DFT results

Within PBEsol, wurtzite Al0.75Sc0.25N doped with O (6.25% of anion sites), charge-compensated by cation vacancies (2.08% of cation sites) ((0001) film, in-plane biaxial strain -1%, a single quasi-random Al35Sc12N45O3 configuration) (remark: not checked against measurements) is found to have a clamped static relative permittivity perpendicular to the c axis of 9.27 and a static dielectric tensor component ε33 at fixed strain of 11.89.